First-principles data

| formula | symmetry | case | theory | result |
|---|---|---|---|---|
| B2 TiRe | - | - | DFT-PBEsol | bulk modulus 246 GPa |
| hexagonal La2O3 | P-3m1 | - | G0W0 with the Bethe-Salpeter equation (from r2SCAN) | lowest zero-momentum exciton energy EX (G0W0/BSE) 5.45 eV; calculated exciton binding energy Eb accounted for in the optical band gap 0.46 eV |
| Cd2SnSe4 | Imma | - | r2SCAN+rVV10 | bulk modulus 60 GPa |
| NaNbS2 | P6_3/mmc | - | DFT-HSE06 | calculated minimum direct band gap 1.77 eV; calculated SOC-corrected band gap 1.12 eV |
| Sr3V2O8 | R-3m | - | r2SCAN+rVV10 | formation energy per atom -3.18 eV/atom |
| Cu2CdSiTe2S2 | C2 | - | HSE06+D3 | mean atomic volume 22.4 Å³ per atom |
| RbK2Au3Sb2 | R-3m | (0001) face | r2SCAN+rVV10 | IP 3.02 eV |
| AgInTeSe | I2_12_12_1 | (102) face | r2SCAN+rVV10 | surface energy γ 0.43 J/m2 |
| RhZn5 | Immm | - | DFT-r2SCAN | calculated electronic band gap 0.00 eV |
| Ca3NbO6 | R-3 | (10-10) surface | DFT-r2SCAN | surface energy γ 0.53 J/m2 |
| Sc3HfN4 | Cmmm | - | DFT-r2SCAN | bulk modulus 230 GPa |
| La3Al5O12 | Ia-3d | - | DD-r2SCANH with spin-orbit coupling | Eg^dir − Eg (DD-r2SCANH) 0.00 eV |